First-principles data

According to SCAN+rVV10, TiV4Cr (space group C2/m) (remark: doubtful: it includes the strain energy of another functional's geometry) has a heat of formation of 0.07 eV/atom.
At the PET-OMat-S (machine-learned potential) level, CoCuPt2 (space group R-3m) shows a heat of formation of -0.10 eV/atom.
According to AM05, a neutral W vacancy in WCr4Al (space group F-43m) (24-atom cell, from the pure elements) (remark: doubtful: it includes the strain energy of another functional's geometry) has a defect formation enthalpy ΔHf of 5.07 eV.
At the HSE06 level, Sb substituting for Te (site 4 of 6) in Mg2Cd5HgTe8 (space group Cm) (12.5% Sb) shows a calculated widest band gap in the vicinity of the Fermi level of 1.354 eV and a calculated electronic gap between occupied and empty levels of 0.000 eV.